Computed values

Formula & Space group & Case & Method & Conduction band minimum below the vacuum level [eV] & expt. \\
\hline
AgGaNBr & R3m & (11-20) slab, 8.3 Å film & DFT (PBEsol) & 5.5 & - \\
Al2PAs & R3m & (11-20) surface, 9.9 Å film & PW91 & 4.5 & - \\
Sb4Se3Te3 & C2/m & (010) surface, 4.1 Å film & DFT (PBE) & 3.7 & - \\
PbSnSe2 & R-3m & (11-20) surface, 4.3 Å film & revTPSS & 3.3 & - \\
AlNbO$_{4}$ & Pbcn & (010) slab, 5.6 Å film & DFT (PBEsol) & 3.5 & - \\
β-GaSe & P63/mmc & sheet, 2 layers & LDA+SOC & 4.3 & GaSe (phase not stated): electron affinity = 3.35 eV \\
lonsdaleite (C) & P63/mmc & (0001) surface, 6.2 Å film, hydrogen-capped & r2SCAN meta-GGA & 0.5 & - \\
hexagonal-diamond Ge & P63/mmc & (0001) surface, 10.0 Å film, hydrogen-capped & RPBE & 3.8 & - \\
TlInS$_{2}$-III & - & (11-20) slab, 7.7 Å film & DFT-LDA & 4.2 & - \\
Si$_{2}$CGe & Pmn2$_{1}$ & (100) slab, 10.1 Å film & r2SCAN meta-GGA & 4.7 & - \\
Li$_{4}$NH & I4$_{1}$/a & (001) slab, 9.8 Å film & LAK & 1.5 & - \\
BiI3 & P-31m & sheet, 2 layers & PBE+D3(BJ) & 4.0 & - \\
VCrP2Se8 & C2 & sheet, 1 layer & r2SCAN+rVV10 & 5.1 & - \\
Hf$_{2}$ZrS$_{3}$Se$_{3}$ & Cm & 2D form, 2 layers & HSE06@PBE & 4.7 & - \\
AlScGaN3 & I4mm & (110) surface, 6.5 Å film & DFT (PBEsol) & 2.7 & - \\
Mg$_{2}$ZnO$_{3}$ & P-3m1 & (11-20) slab, 7.5 Å film & r2SCAN meta-GGA & 3.0 & - \\